Relaxed structures from a DFT study of Sc on Si's site at the Si core of the basal 90° Shockley partial in SiC (P63mc)

They can include metastable forms and reference structures, such as a clean host or a free molecule. Learned potentials proposed many of the starting structures, and made any amorphous part.

The defect in the dipole's cell (C448ScSi447, charge +1), relaxed in r2SCAN:
896
Lattice="19.5527 -20.1928 -1.5565 17.7566 20.1928 1.5522 0 0 12.3107" pbc="T T T"
Si 8.972 -2.386 -0.185
C 8.886 -5.503 -0.063
Si 30.349 -2.074 -0.071
C 17.577 -17.961 -0.018
Si 19.371 -17.341 -0.012
C 19.457 -15.449 -0.012
Si 15.953 -14.777 -0.015
Si 21.245 -14.826 -0.013
C 15.979 -12.891 -0.014
C 21.284 -12.924 -0.013
Si 14.213 -12.264 -0.014
Si 19.513 -12.289 -0.013
Si 24.853 -12.316 -0.019
C 14.205 -10.394 -0.014
C 19.519 -10.397 -0.011
C 24.863 -10.403 -0.013
Si 12.429 -9.784 -0.016
Si 17.741 -9.765 -0.011
Si 23.079 -9.766 -0.011
Si 28.431 -9.763 -0.015
C 12.409 -7.912 -0.02
C 17.716 -7.873 -0.009
C 23.067 -7.856 -0.007
C 28.434 -7.828 -0.008
Si 8.88 -7.351 -0.036
Si 14.168 -7.279 -0.012
Si 19.484 -7.246 -0.007
Si 24.846 -7.218 -0.007
Si 30.221 -7.19 -0.009
C 14.127 -5.403 -0.007
C 19.43 -5.355 -0.003
C 24.81 -5.309 -0.002
C 30.234 -5.248 -0.008
Si 10.641 -4.885 -0.019
Si 5.405 -4.813 -0.022
Si 15.87 -4.748 -0.003
Si 21.193 -4.716 -0.003
Si 26.593 -4.657 0.01
Si 32.067 -4.678 -0.01
C 10.651 -3.055 -0.007
C 5.487 -2.928 -0.019
C 15.772 -2.857 0.006
C 21.083 -2.82 -0.002
C 32.134 -2.775 -0.013
C 26.513 -2.742 0.035
Si 13.986 -2.253 0.006
Si 3.787 -2.24 0.009
Si 19.263 -2.204 0.003
Si 24.64 -2.157 0.011
C 13.788 -0.366 0.031
C 19.069 -0.318 0.008
C 24.383 -0.267 0.023
C 36.004 -0.301 -0.01
C 4.053 -0.348 0.069
Si 5.932 0.241 0.122
Si 11.992 0.229 0.073
Si 9.406 0.204 1.203
C 8.069 -3.028 1.363
C 8.97 2.095 1.413
C 20.232 -17.98 1.529
C 22.121 -15.468 1.528
C 16.811 -15.427 1.524
Si 23.922 -14.855 1.521
Si 18.589 -14.807 1.526
C 13.329 -12.871 1.525
C 18.625 -12.911 1.526
C 23.954 -12.943 1.521
Si 16.86 -12.276 1.526
Si 22.178 -12.301 1.525
C 11.549 -10.405 1.523
C 16.859 -10.395 1.528
C 22.188 -10.401 1.528
C 27.538 -10.41 1.523
Si 9.772 -9.804 1.52
Si 15.084 -9.771 1.526
Si 20.405 -9.767 1.529
Si 25.758 -9.762 1.526
C 9.762 -7.941 1.509
C 15.06 -7.89 1.526
C 20.385 -7.867 1.532
C 25.755 -7.837 1.532
Si 11.527 -7.321 1.525
Si 16.82 -7.256 1.53
Si 22.158 -7.238 1.533
Si 27.54 -7.191 1.535
C 6.253 -5.457 1.515
C 11.506 -5.461 1.53
C 16.768 -5.371 1.535
C 22.108 -5.341 1.537
C 27.531 -5.258 1.546
Si 8.026 -4.877 1.457
Si 13.238 -4.785 1.531
Si 18.521 -4.73 1.536
Si 23.879 -4.698 1.539
Si 29.334 -4.596 1.534
C 2.884 -2.873 1.54
C 13.166 -2.894 1.544
C 18.411 -2.836 1.541
C 23.77 -2.798 1.544
C 29.339 -2.586 1.537
Si 6.37 -2.359 1.525
Si 11.394 -2.31 1.528
Si 16.608 -2.218 1.546
Si 21.933 -2.191 1.543
Si 33.101 -2.165 1.52
C 1.342 -0.318 1.547
C 21.718 -0.306 1.543
C 33.342 -0.273 1.491
Si 19.907 0.323 1.547
Si 35.155 0.342 1.518
C 3.354 2.192 1.549
C 19.742 2.214 1.547
Si 5.184 2.794 1.543
Si 10.755 2.757 1.516
Si 16.16 2.821 1.549
Si 21.486 2.858 1.547
Si 31.868 2.928 1.538
C 5.25 4.695 1.535
C 10.691 4.66 1.532
C 16.073 4.711 1.545
C 21.408 4.739 1.547
C 31.945 4.813 1.538
Si 7.058 5.305 1.509
Si 12.472 5.316 1.541
Si 17.842 5.353 1.545
Si 23.158 5.39 1.549
Si 28.444 5.469 1.539
C 7.078 7.228 1.527
C 12.445 7.228 1.541
C 17.801 7.248 1.544
C 23.125 7.269 1.544
C 28.43 7.329 1.537
Si 10.655 7.854 1.538
Si 16.014 7.87 1.544
Si 21.346 7.881 1.544
Si 26.655 7.919 1.541
C 10.656 9.775 1.542
C 16.006 9.765 1.544
C 21.33 9.759 1.542
C 26.644 9.777 1.535
Si 14.228 10.404 1.543
Si 19.558 10.393 1.543
Si 24.867 10.383 1.538
C 24.864 12.249 1.534
C 14.247 12.311 1.545
C 19.57 12.284 1.543
Si 16.037 12.931 1.545
Si 21.345 12.897 1.541
C 16.088 14.826 1.547
C 21.385 14.778 1.542
Si 17.886 15.45 1.548
Si 16.248 17.997 1.549
Si 27.413 -2.113 1.578
C 11.156 -0.42 1.594
C 16.398 -0.332 1.563
Si 3.151 0.301 1.565
Si 14.573 0.285 1.586
Sc 29.658 0.29 1.61
Si 25.188 0.414 1.566
C 14.388 2.178 1.553
C 25.003 2.279 1.557
C 30.119 2.411 1.553
Si 26.704 2.984 1.585
C 26.684 4.833 1.551
C 17.996 17.347 1.553
C 27.163 -0.187 1.657
C 6.744 -0.524 1.757
C 8.277 -0.527 2.471
Si 8.806 -2.357 2.906
Si 8.879 -7.338 3.044
C 8.875 -5.479 3.019
Si 10.614 -4.829 3.05
Si 32.578 0.378 3.047
Si 7.944 2.717 2.972
C 7.957 4.641 3.026
C 17.579 -17.961 3.062
Si 19.371 -17.34 3.066
C 19.455 -15.448 3.065
Si 15.951 -14.782 3.062
Si 21.244 -14.825 3.065
C 15.976 -12.897 3.064
C 21.282 -12.923 3.065
Si 14.211 -12.269 3.065
Si 19.512 -12.29 3.066
Si 24.855 -12.318 3.058
C 14.207 -10.399 3.065
C 19.518 -10.398 3.068
C 24.864 -10.404 3.064
Si 12.432 -9.789 3.062
Si 17.74 -9.766 3.067
Si 23.08 -9.766 3.067
Si 28.43 -9.762 3.064
C 12.416 -7.922 3.058
C 17.715 -7.874 3.069
C 23.067 -7.856 3.071
C 28.435 -7.828 3.072
Si 14.17 -7.28 3.063
Si 19.483 -7.247 3.071
Si 24.846 -7.218 3.072
Si 30.222 -7.193 3.067
C 14.13 -5.404 3.066
C 19.428 -5.356 3.076
C 24.81 -5.309 3.078
C 30.239 -5.254 3.07
Si 5.406 -4.819 3.064
Si 15.87 -4.746 3.074
Si 21.19 -4.719 3.077
Si 26.592 -4.652 3.09
Si 32.08 -4.696 3.067
C 5.493 -2.942 3.072
C 10.573 -2.935 3.058
C 15.769 -2.852 3.083
C 21.076 -2.824 3.081
C 32.168 -2.807 3.066
C 26.511 -2.734 3.109
Si 3.782 -2.249 3.079
Si 13.978 -2.246 3.088
Si 19.259 -2.204 3.081
Si 24.637 -2.165 3.086
Si 30.402 -2.114 3.112
C 3.971 -0.352 3.108
C 13.703 -0.365 3.143
C 19.056 -0.319 3.079
C 24.379 -0.279 3.075
C 35.997 -0.3 3.068
Si 5.766 0.239 3.145
Si 0.503 0.321 3.088
Si 17.252 0.31 3.09
Si 22.543 0.345 3.077
C 6.07 2.129 3.066
C 11.666 2.121 3.088
C 17.079 2.203 3.085
C 22.38 2.233 3.085
C 32.713 2.266 3.072
C 27.546 2.413 3.137
Si 2.489 2.829 3.091
Si 13.457 2.783 3.092
Si 18.834 2.84 3.083
Si 24.107 2.893 3.099
Si 34.491 2.878 3.073
Si 29.305 3.03 3.07
C 13.381 4.681 3.082
C 18.749 4.726 3.083
C 24.052 4.769 3.088
C 29.304 4.876 3.088
Si 9.761 5.278 3.066
Si 15.16 5.335 3.084
Si 20.507 5.368 3.083
Si 25.795 5.438 3.093
Si 31.079 5.452 3.073
C 9.759 7.208 3.075
C 15.123 7.239 3.083
C 20.467 7.256 3.081
C 25.776 7.303 3.081
Si 7.978 7.86 3.07
Si 13.333 7.862 3.082
Si 18.685 7.876 3.082
Si 23.999 7.899 3.08
Si 29.314 7.927 3.079
C 13.329 9.771 3.083
C 18.672 9.762 3.081
C 23.984 9.764 3.077
Si 11.55 10.423 3.081
Si 16.898 10.399 3.082
Si 22.211 10.387 3.08
C 16.915 12.297 3.083
C 22.215 12.267 3.079
C 11.561 12.353 3.084
Si 18.697 12.917 3.083
Si 23.988 12.868 3.072
Si 13.362 12.954 3.081
C 18.748 14.807 3.085
C 13.401 14.854 3.081
Si 20.535 15.426 3.083
Si 15.214 15.471 3.084
C 15.313 17.371 3.085
Si 18.907 17.979 3.092
C 30.888 -0.315 3.165
Si 11.822 0.22 3.189
Si 27.706 0.59 3.371
Si 8.339 0.212 4.293
C 8.055 -3.007 4.496
Si 30.013 0.531 4.476
C 8.798 2.081 4.503
C 20.233 -17.979 4.604
C 22.121 -15.467 4.602
C 16.805 -15.433 4.601
Si 23.921 -14.853 4.596
Si 18.587 -14.809 4.604
C 13.323 -12.884 4.603
C 18.623 -12.914 4.604
C 23.954 -12.942 4.597
Si 16.857 -12.28 4.604
Si 22.178 -12.301 4.603
C 11.55 -10.403 4.601
C 16.858 -10.397 4.605
C 22.188 -10.4 4.606
C 27.537 -10.412 4.599
Si 9.772 -9.804 4.595
Si 15.084 -9.77 4.603
Si 20.406 -9.766 4.606
Si 25.757 -9.763 4.604
C 9.763 -7.943 4.582
C 15.059 -7.888 4.604
C 20.386 -7.866 4.61
C 25.754 -7.839 4.61
Si 11.526 -7.319 4.588
Si 16.82 -7.255 4.608
Si 22.16 -7.235 4.611
Si 27.537 -7.192 4.616
C 6.254 -5.463 4.596
C 11.504 -5.455 4.582
C 16.767 -5.37 4.612
C 22.112 -5.338 4.616
C 27.523 -5.258 4.628
Si 8.017 -4.868 4.556
Si 13.245 -4.795 4.605
Si 18.52 -4.729 4.615
Si 23.884 -4.692 4.621
Si 29.324 -4.613 4.614
C 2.886 -2.867 4.619
C 13.181 -2.916 4.616
C 18.409 -2.835 4.621
C 23.781 -2.792 4.629
C 29.314 -2.645 4.616
Si 11.413 -2.363 4.628
Si 6.374 -2.3 4.608
Si 16.609 -2.217 4.622
Si 21.932 -2.186 4.621
Si 33.121 -2.168 4.6
C 1.358 -0.318 4.637
C 16.411 -0.331 4.629
C 21.688 -0.303 4.602
C 33.378 -0.276 4.603
Si 14.599 0.287 4.644
Si 19.889 0.323 4.615
Si 35.172 0.341 4.615
Si 25.107 0.375 4.648
C 3.369 2.186 4.633
C 14.404 2.181 4.626
C 19.732 2.215 4.621
C 24.974 2.271 4.643
C 30.115 2.371 4.612
Si 10.686 2.684 4.6
Si 5.204 2.779 4.627
Si 16.167 2.824 4.624
Si 21.474 2.859 4.62
Si 31.89 2.934 4.608
C 10.658 4.62 4.611
C 5.258 4.685 4.615
C 16.078 4.713 4.622
C 21.404 4.742 4.62
C 26.668 4.84 4.642
C 31.935 4.805 4.613
Si 7.066 5.291 4.588
Si 12.455 5.296 4.618
Si 17.845 5.354 4.622
Si 23.151 5.402 4.619
Si 28.432 5.465 4.627
C 7.081 7.22 4.604
C 12.437 7.217 4.619
C 17.803 7.249 4.621
C 23.122 7.278 4.617
C 28.427 7.327 4.621
Si 10.653 7.854 4.615
Si 16.015 7.87 4.621
Si 21.343 7.884 4.619
Si 26.653 7.919 4.62
C 10.656 9.775 4.617
C 16.006 9.765 4.62
C 21.328 9.761 4.619
C 26.642 9.776 4.612
Si 14.228 10.406 4.62
Si 19.557 10.393 4.62
Si 24.867 10.385 4.615
C 14.246 12.314 4.62
C 19.569 12.284 4.621
C 24.864 12.254 4.61
Si 16.037 12.931 4.621
Si 21.344 12.896 4.619
C 16.088 14.827 4.622
C 21.385 14.777 4.62
Si 17.887 15.451 4.624
C 17.996 17.349 4.629
Si 16.246 17.997 4.625
Si 27.378 -2.084 4.671
C 6.593 -0.404 4.687
Si 3.179 0.296 4.665
Si 26.675 2.99 4.674
C 11.026 -0.533 4.838
C 26.912 -0.231 4.808
C 9.483 -0.554 5.514
Si 8.972 -2.386 5.971
C 17.581 -17.964 6.134
Si 19.374 -17.342 6.142
C 19.457 -15.45 6.142
Si 15.944 -14.791 6.14
Si 21.246 -14.827 6.142
C 15.971 -12.902 6.142
C 21.283 -12.924 6.142
Si 14.209 -12.268 6.14
Si 19.513 -12.29 6.142
Si 24.853 -12.316 6.136
C 14.204 -10.396 6.14
C 19.519 -10.398 6.144
C 24.863 -10.404 6.142
Si 12.429 -9.783 6.139
Si 17.741 -9.766 6.144
Si 23.081 -9.764 6.145
Si 28.431 -9.767 6.14
C 12.41 -7.911 6.135
C 17.716 -7.873 6.146
C 23.07 -7.852 6.149
C 28.438 -7.838 6.146
Si 8.88 -7.352 6.119
Si 14.168 -7.278 6.143
Si 19.484 -7.245 6.149
Si 30.229 -7.21 6.138
C 8.886 -5.503 6.092
C 14.127 -5.402 6.148
C 30.252 -5.291 6.133
Si 10.641 -4.885 6.137
Si 5.405 -4.814 6.133
Si 32.074 -4.689 6.14
C 10.651 -3.055 6.148
C 5.487 -2.928 6.136
C 32.152 -2.779 6.132
Si 30.365 -2.116 6.128
C 24.235 -0.277 6.137
C 36.016 -0.303 6.147
C 30.619 -0.221 6.077
Si 22.487 0.344 6.148
Si 32.508 0.376 6.112
C 11.694 2.122 6.144
C 32.696 2.259 6.145
Si 7.955 2.721 6.091
C 7.96 4.644 6.126
Si 9.762 5.281 6.145
Si 7.978 7.859 6.146
Si 24.851 -7.212 6.151
C 19.429 -5.355 6.153
C 24.82 -5.298 6.159
Si 15.87 -4.747 6.152
Si 21.19 -4.715 6.155
Si 26.608 -4.633 6.186
C 15.773 -2.856 6.162
C 21.075 -2.819 6.16
C 26.553 -2.69 6.24
Si 13.987 -2.253 6.162
Si 3.786 -2.24 6.165
Si 19.258 -2.202 6.161
Si 24.631 -2.136 6.183
C 13.789 -0.365 6.187
C 4.053 -0.348 6.225
C 19.058 -0.315 6.166
Si 11.993 0.23 6.229
Si 0.503 0.322 6.165
Si 17.243 0.31 6.174
C 6.101 2.138 6.183
C 17.076 2.202 6.167
C 22.354 2.238 6.158
C 27.517 2.363 6.217
Si 2.488 2.832 6.165
Si 13.47 2.795 6.156
Si 18.832 2.838 6.164
Si 24.069 2.932 6.159
Si 34.486 2.871 6.151
Si 29.268 2.959 6.171
C 13.386 4.688 6.158
C 18.749 4.725 6.162
C 24.035 4.797 6.156
C 29.296 4.826 6.161
Si 15.164 5.338 6.159
Si 20.507 5.368 6.161
Si 31.067 5.432 6.154
Si 25.784 5.451 6.172
C 9.76 7.21 6.152
C 15.126 7.24 6.159
C 20.468 7.256 6.16
C 25.771 7.313 6.161
Si 13.335 7.86 6.156
Si 18.686 7.876 6.16
Si 23.994 7.901 6.158
Si 29.313 7.93 6.156
C 13.332 9.768 6.157
C 18.672 9.762 6.16
C 23.982 9.767 6.154
Si 11.552 10.418 6.155
Si 16.897 10.398 6.16
Si 22.209 10.388 6.157
C 11.566 12.343 6.156
C 16.914 12.298 6.16
C 22.214 12.267 6.157
Si 18.697 12.917 6.16
Si 23.988 12.865 6.151
Si 13.364 12.95 6.161
C 18.748 14.808 6.162
C 13.407 14.851 6.162
Si 20.535 15.428 6.162
Si 15.219 15.467 6.162
C 15.325 17.366 6.165
Si 18.909 17.979 6.172
Si 5.932 0.241 6.277
Si 27.174 0.552 6.521
Si 9.407 0.204 7.358
C 8.069 -3.028 7.518
Si 8.026 -4.877 7.612
C 33.358 -0.279 7.646
Si 25.085 0.532 7.578
C 8.971 2.095 7.569
C 20.232 -17.981 7.685
C 22.121 -15.469 7.683
C 16.81 -15.429 7.677
Si 23.922 -14.855 7.676
Si 18.589 -14.807 7.679
C 13.328 -12.873 7.679
C 18.624 -12.912 7.68
C 23.954 -12.943 7.676
Si 16.859 -12.278 7.679
Si 22.178 -12.3 7.68
C 11.549 -10.403 7.678
C 16.859 -10.395 7.681
C 22.188 -10.399 7.683
C 27.538 -10.413 7.678
Si 9.772 -9.802 7.676
Si 15.084 -9.771 7.68
Si 20.406 -9.766 7.684
Si 25.758 -9.764 7.681
C 9.762 -7.94 7.665
C 15.06 -7.89 7.68
C 20.386 -7.866 7.687
C 25.757 -7.84 7.687
Si 11.527 -7.321 7.68
Si 16.82 -7.255 7.685
Si 22.16 -7.234 7.688
Si 27.544 -7.2 7.688
C 6.253 -5.457 7.67
C 11.506 -5.461 7.685
C 16.768 -5.37 7.69
C 22.111 -5.337 7.693
C 27.549 -5.277 7.698
Si 13.238 -4.784 7.686
Si 18.52 -4.728 7.693
Si 23.881 -4.689 7.695
Si 29.376 -4.664 7.686
C 2.884 -2.873 7.696
C 13.166 -2.894 7.7
C 18.409 -2.834 7.7
C 23.767 -2.793 7.703
C 29.444 -2.766 7.682
Si 6.37 -2.359 7.681
Si 11.394 -2.31 7.683
Si 16.608 -2.217 7.704
Si 21.931 -2.184 7.7
Si 33.111 -2.172 7.677
Si 27.655 -2.106 7.746
C 11.157 -0.42 7.75
C 1.344 -0.318 7.705
C 16.4 -0.331 7.724
C 21.698 -0.299 7.704
Si 3.152 0.3 7.722
Si 14.575 0.285 7.744
Si 19.897 0.325 7.708
Si 35.165 0.339 7.673
Si 29.932 0.406 7.657
C 3.355 2.192 7.705
C 14.389 2.178 7.709
C 19.734 2.216 7.704
C 30.087 2.297 7.698
C 24.918 2.382 7.709
Si 5.184 2.794 7.699
Si 10.756 2.757 7.672
Si 16.161 2.821 7.706
Si 21.475 2.861 7.702
Si 31.865 2.902 7.69
Si 26.663 3.008 7.739
C 5.251 4.695 7.69
C 10.691 4.66 7.687
C 16.074 4.711 7.701
C 21.404 4.743 7.703
C 31.924 4.785 7.691
C 26.668 4.856 7.717
Si 7.058 5.305 7.664
Si 12.473 5.316 7.696
Si 17.844 5.353 7.701
Si 23.151 5.402 7.705
Si 28.431 5.471 7.693
C 7.078 7.227 7.682
C 12.446 7.227 7.697
C 17.802 7.248 7.7
C 23.122 7.278 7.7
C 28.427 7.331 7.692
Si 10.656 7.853 7.693
Si 16.015 7.869 7.699
Si 21.343 7.884 7.699
Si 26.653 7.923 7.697
C 10.658 9.774 7.696
C 16.006 9.765 7.699
C 21.328 9.761 7.697
C 26.643 9.78 7.69
Si 14.228 10.403 7.698
Si 19.557 10.394 7.698
Si 24.865 10.383 7.693
C 24.863 12.249 7.689
C 14.246 12.311 7.7
C 19.568 12.285 7.699
Si 16.036 12.93 7.7
Si 21.344 12.897 7.696
C 16.088 14.825 7.702
C 21.385 14.779 7.697
Si 17.887 15.449 7.702
C 17.999 17.345 7.708
Si 16.252 17.995 7.703
C 6.744 -0.524 7.913
C 28.166 -0.247 7.851
C 8.277 -0.527 8.626
Si 8.806 -2.357 9.061
C 30.818 -0.246 9.12
Si 7.944 2.718 9.127
C 17.576 -17.96 9.216
Si 19.369 -17.34 9.221
C 19.455 -15.448 9.219
Si 15.958 -14.774 9.217
Si 21.244 -14.825 9.22
C 15.98 -12.891 9.22
C 21.283 -12.923 9.219
Si 14.213 -12.267 9.219
Si 19.512 -12.289 9.22
Si 24.855 -12.318 9.213
C 14.207 -10.397 9.219
C 19.518 -10.397 9.222
C 24.864 -10.405 9.22
Si 12.432 -9.788 9.217
Si 17.741 -9.765 9.221
Si 23.081 -9.765 9.222
Si 28.431 -9.766 9.219
C 12.416 -7.922 9.214
C 17.716 -7.873 9.223
C 23.07 -7.853 9.226
C 28.438 -7.837 9.227
Si 8.879 -7.338 9.199
Si 14.17 -7.28 9.218
Si 19.484 -7.245 9.226
Si 24.851 -7.213 9.226
Si 30.229 -7.209 9.23
C 8.875 -5.479 9.175
C 14.13 -5.404 9.221
C 19.429 -5.355 9.231
C 24.822 -5.3 9.228
C 30.253 -5.291 9.237
Si 5.406 -4.819 9.219
Si 10.614 -4.829 9.205
Si 15.87 -4.746 9.229
Si 21.191 -4.715 9.232
Si 32.08 -4.694 9.228
Si 26.61 -4.641 9.221
C 5.493 -2.942 9.228
C 10.573 -2.935 9.213
C 15.768 -2.852 9.239
C 21.077 -2.82 9.239
C 32.17 -2.797 9.231
C 26.56 -2.707 9.213
Si 3.782 -2.249 9.235
Si 13.977 -2.247 9.244
Si 19.261 -2.203 9.24
Si 24.675 -2.135 9.205
Si 30.404 -2.108 9.209
C 19.067 -0.317 9.248
C 35.995 -0.3 9.227
C 24.416 -0.248 9.175
Si 0.502 0.321 9.246
Si 22.564 0.355 9.219
Si 32.565 0.366 9.196
C 6.07 2.129 9.222
C 11.667 2.121 9.243
C 17.082 2.203 9.245
C 22.367 2.239 9.245
C 32.716 2.26 9.219
Si 2.489 2.828 9.246
Si 13.458 2.783 9.248
Si 18.836 2.84 9.243
Si 34.492 2.875 9.225
Si 29.291 3.019 9.229
C 7.957 4.641 9.182
C 13.381 4.681 9.238
C 18.75 4.726 9.241
C 29.305 4.865 9.225
Si 9.761 5.278 9.221
Si 15.161 5.335 9.24
Si 20.508 5.368 9.242
Si 31.078 5.448 9.23
Si 25.786 5.456 9.25
C 9.76 7.208 9.231
C 15.125 7.238 9.238
C 20.468 7.256 9.239
C 25.772 7.316 9.24
Si 7.978 7.858 9.225
Si 13.335 7.86 9.238
Si 18.686 7.876 9.238
Si 23.995 7.902 9.24
Si 29.314 7.93 9.23
C 13.331 9.768 9.238
C 18.672 9.762 9.237
C 23.982 9.767 9.234
Si 11.552 10.418 9.236
Si 16.897 10.399 9.238
Si 22.209 10.388 9.235
C 11.564 12.343 9.239
C 16.914 12.298 9.239
C 22.214 12.268 9.234
Si 18.696 12.917 9.239
Si 23.987 12.868 9.228
Si 13.362 12.952 9.238
C 18.748 14.807 9.241
C 13.403 14.855 9.238
Si 20.535 15.426 9.239
Si 15.216 15.468 9.24
C 15.32 17.367 9.24
Si 18.907 17.978 9.248
C 3.971 -0.352 9.264
C 13.703 -0.365 9.3
Si 5.766 0.239 9.301
Si 11.822 0.22 9.345
Si 17.257 0.31 9.253
C 27.538 2.387 9.269
Si 24.077 2.93 9.255
C 24.04 4.797 9.255
Si 27.893 0.575 9.508
Si 8.339 0.212 10.449
Si 29.992 0.557 10.576
C 9.763 -7.943 10.738
Si 11.526 -7.319 10.744
C 11.504 -5.455 10.738
Si 8.017 -4.867 10.711
C 8.055 -3.007 10.651
C 29.311 -2.64 10.739
C 8.798 2.081 10.658
C 30.156 2.407 10.748
Si 7.065 5.291 10.743
C 20.23 -17.979 10.76
Si 22.038 -17.361 10.764
C 22.12 -15.466 10.757
C 16.81 -15.427 10.757
Si 23.921 -14.853 10.752
Si 18.589 -14.807 10.759
C 13.329 -12.874 10.757
C 18.625 -12.912 10.759
C 23.953 -12.942 10.752
Si 16.862 -12.274 10.759
Si 22.178 -12.301 10.757
C 11.55 -10.404 10.756
C 16.86 -10.392 10.76
C 22.188 -10.4 10.76
C 27.537 -10.412 10.756
Si 9.773 -9.804 10.751
Si 15.084 -9.769 10.758
Si 20.406 -9.765 10.761
Si 25.757 -9.763 10.759
C 15.059 -7.887 10.759
C 20.387 -7.864 10.764
C 25.754 -7.84 10.764
Si 16.82 -7.255 10.763
Si 22.162 -7.233 10.765
Si 27.537 -7.193 10.764
C 6.254 -5.463 10.752
C 16.768 -5.371 10.767
C 22.117 -5.334 10.768
C 27.524 -5.261 10.771
Si 13.245 -4.796 10.76
Si 18.52 -4.729 10.77
Si 23.89 -4.686 10.765
Si 29.325 -4.61 10.755
C 2.886 -2.867 10.775
C 13.18 -2.916 10.771
C 18.409 -2.836 10.776
C 23.799 -2.776 10.761
Si 11.413 -2.363 10.783
Si 6.374 -2.3 10.764
Si 16.609 -2.218 10.778
Si 21.949 -2.185 10.77
Si 33.112 -2.162 10.765
Si 27.381 -2.114 10.793
C 6.593 -0.404 10.843
C 1.356 -0.318 10.794
C 16.412 -0.332 10.787
C 21.749 -0.299 10.773
C 26.904 -0.262 10.83
C 33.35 -0.27 10.759
Si 3.178 0.296 10.821
Si 14.599 0.287 10.8
Si 19.918 0.325 10.78
Si 35.154 0.343 10.769
Si 25.137 0.391 10.758
C 3.368 2.186 10.788
C 14.405 2.18 10.782
C 19.74 2.215 10.784
C 24.985 2.279 10.781
Si 10.686 2.684 10.756
Si 5.204 2.779 10.782
Si 16.168 2.824 10.781
Si 21.482 2.857 10.785
Si 26.684 3 10.78
Si 31.907 2.951 10.759
C 10.658 4.62 10.767
C 5.258 4.685 10.77
C 16.078 4.713 10.778
C 21.407 4.74 10.783
C 26.674 4.845 10.787
C 31.949 4.821 10.765
Si 12.455 5.295 10.773
Si 17.846 5.354 10.779
Si 23.153 5.402 10.789
Si 28.438 5.469 10.772
C 7.081 7.219 10.76
C 12.437 7.216 10.774
C 17.802 7.249 10.777
C 23.122 7.278 10.782
C 28.428 7.33 10.77
Si 10.654 7.854 10.771
Si 16.015 7.87 10.776
Si 21.344 7.884 10.779
Si 26.654 7.922 10.775
C 10.658 9.774 10.775
C 16.006 9.766 10.776
C 21.328 9.761 10.775
C 26.642 9.778 10.768
Si 14.228 10.406 10.776
Si 19.557 10.394 10.776
Si 24.867 10.385 10.771
C 14.245 12.315 10.779
C 19.568 12.284 10.777
C 24.864 12.254 10.766
Si 16.036 12.932 10.778
Si 21.343 12.896 10.775
C 16.087 14.827 10.78
C 21.384 14.777 10.776
Si 17.886 15.451 10.781
C 17.995 17.35 10.786
Si 16.245 17.997 10.784
C 11.026 -0.533 10.994
C 9.483 -0.554 11.669
C 30.647 -0.243 12.099
Si 7.955 2.721 12.246
Si 0.496 0.323 12.32
Si 17.248 0.309 12.328
Si 22.56 0.346 12.328
Si 32.465 0.394 12.277
Si 27.509 0.573 12.319
C 6.101 2.138 12.338
C 11.693 2.122 12.299
C 17.079 2.202 12.323
C 22.384 2.233 12.324
C 32.7 2.274 12.303
C 27.558 2.379 12.325
Si 13.469 2.795 12.311
Si 18.835 2.837 12.321
Si 24.111 2.895 12.323
Si 34.483 2.875 12.308
Si 29.339 2.992 12.319
C 7.96 4.644 12.281
C 13.386 4.688 12.313
C 18.749 4.724 12.319
C 24.053 4.77 12.324
C 29.306 4.853 12.303
Si 9.761 5.281 12.301
Si 15.163 5.338 12.314
Si 20.508 5.367 12.319
Si 25.794 5.443 12.325
Si 31.082 5.446 12.309
C 9.76 7.21 12.308
C 15.125 7.24 12.314
C 20.467 7.255 12.317
C 25.775 7.306 12.316
Si 7.978 7.859 12.302
Si 13.334 7.861 12.312
Si 18.685 7.875 12.316
Si 23.998 7.9 12.317
Si 29.315 7.93 12.309
C 13.331 9.769 12.314
C 18.672 9.762 12.315
C 23.984 9.765 12.311
Si 11.552 10.419 12.317
Si 16.897 10.399 12.316
Si 22.211 10.387 12.313
C 11.565 12.344 12.324
C 16.915 12.298 12.317
C 22.215 12.266 12.312
Si 18.697 12.917 12.316
Si 23.988 12.865 12.307
Si 13.363 12.953 12.32
C 18.748 14.808 12.318
C 13.404 14.854 12.324
Si 20.535 15.429 12.317
Si 15.215 15.47 12.321
C 15.319 17.369 12.324
Si 18.908 17.979 12.328
